Computed values

According to DFT-PBEsol, trigonal Zn2MgO3 (P3m1, trigonal) (-1.2% biaxial strain in the (0001) plane) has an atomic volume of 11.7 A^3/atom.